- adsorbed N2 on a bare monoclinic HfO2 (001) surface, 0.95 intact molecules per nm²: r2SCAN+rVV10 (remark: the surface is metastable, as it has a lower form) shortest bond length between an N atom of the adsorbate and an Hf atom of the surface 2.53 Å, largest N-N bond length change, adsorbed minus free molecule 0.000 Å
- SiCl2N(CH3)2/HfSi(210) adsorption system (Si-terminated surface, crystal axes chosen so that b < c < a): rev-vdW-DF2 (remark: some starts fell apart, so it may be short-lived) closest N(ads)–Hf(surf) contact 2.39 Å, closest Si(ads)–Hf(surf) contact 2.63 Å, closest Cl(ads)–Hf(surf) contact 2.66 Å, C–N bond distance in the adsorbate 1.49 Å, N–Si bond distance in the adsorbate 1.88 Å, maximum Si-Cl bond length within the adsorbate 2.40 Å